DFT results

According to r2SCAN+rVV10, Cu(111) deposited on hexagonal ZnS(0001)A (remark: this method failed a lab check: work of separation) has a work of separation of 1.31 J/m^2.

At the r2SCAN+rVV10 level, Sr$_{3}$V$_{2}$O$_{8}$(0001) deposited on SnO$_{2}$(101) shows a work of separation of 1.21 J/m^2, a shortest interfacial contact distance of 2.08 Å and an interface dipole of -4.33 eV.

At the r2SCAN+rVV10 level, Na(100) deposited on Mo$_{2}$N(001) shows a work of separation of 1.14 J/m^2, a shortest interfacial contact distance of 2.56 Å and a contact potential difference Φ(Na) − Φ(Mo$_{2}$N) of -1.06 eV.

At the r2SCAN+rVV10 level, TiAl$_{3}$(112) deposited on GaP(110) (remark: this method failed a lab check: work of separation) shows a work of separation of 1.70 J/m^2.

At the r2SCAN+rVV10 level, Au$_{2}$O$_{3}$(010) deposited on YAlO$_{3}$(001) shows a work of separation of 2.44 J/m^2, a shortest interfacial contact distance of 2.00 Å and an interface dipole of 0.155 eV.

At the r2SCAN+rVV10 level, I4/mcm Zr2Si(211) on P63/mmc Ru(10-10) shows a work of separation of 5.20 J/m^2, a shortest interfacial contact distance of 2.36 Å and a contact potential difference Φ(Zr$_{2}$Si) − Φ(Ru) of -0.781 eV.

According to r2SCAN+rVV10, Fm-3m Ir(100) on Cmc21 K2Se3(010) (remark: this method failed a lab check: work of separation) has a work of separation of 2.67 J/m^2.

According to r2SCAN+rVV10, Mo$_{2}$GaC(0001) deposited on Ga$_{2}$AsP(112) [zincblende (110)] (remark: this method failed a lab check: work of separation) has a work of separation of 3.20 J/m^2.